DFT results

| Compound | Functional | Height of Nb relative to the top atomic plane of the clean surface [angstrom] | Nb offset from the lattice site [angstrom] | Nearest-neighbor Nb–Cu distance [angstrom] | Bader charge on Nb [e] | max. host atom displacement [angstrom] |
|---|---|---|---|---|---|---|
| Cu(110) slab with a single Nb-for-Cu substitution at 2.5 Å depth | rev-vdW-DF2 | -2.37 | 0.10 | 2.52 | 0.99 | 0.15 |